DFT results

| crystal | symmetry | functional | remark | enthalpy of mixing ΔH_mix from the P4/mmm end members Ba2SrNBi and Ba2CaNBi [meV/atom] |
|---|---|---|---|---|
| Ba4SrCaN2Bi2 | Cmmm, orthorhombic | HSE06 | doubtful: it includes the strain energy of another functional's geometry | -2.980 |
| Ba8SrCa3N4Bi4 | I4/mmm, tetragonal | HSE06 | doubtful: it includes the strain energy of another functional's geometry | 0.453 |